Computed values

| Compound | Symmetry | Method | Remark | Alloy formation enthalpy from the Pmm2 parent compounds SnSb3 and SnAs3 [meV per atom] |
|---|---|---|---|---|
| ordered SnSb1.5As1.5 | Fmm2, #42 | r²SCAN+SOC | doubtful: the cell and its end members may not have kept one structure | -13.99 |